Simulation summary

At the optB86b-vdW level, TaMo2SbS6 (space group C2/m) shows a volumetric mass density of 5.76 g/cm^3, an energy relative to competing phases of 11 meV atom⁻¹ and a density of states at the Fermi level of 0.03 per eV per atom. At the r2SCAN+rVV10 level, CdIn2I4 (cadmium indium iodide) (space group P2_1) shows an orientation-averaged dn/dp of 122.69 10⁻³ per GPa, a highest photoelastic stress coefficient of 112.82 per TPa, a maximum acousto-optic figure of merit M2 for longitudinal waves of 459.2 10⁻¹⁵ s³/kg and a max. Brillouin FOM (n⁷p²/ρv) of 4623.9 10⁻⁹ m² s/kg. At the r2SCAN meta-GGA level, NaVO2(OH)2 (space group Pc) shows a volumetric mass density of 2.88 g/cm^3, an energy relative to competing phases of 80 meV atom⁻¹ and an atomization energy per atom of 4.60 eV atom⁻¹. At the HSE06 hybrid DFT level, Mo2CF2 (space group P-3m1) shows a theoretical band gap Eg of 0.82 eV.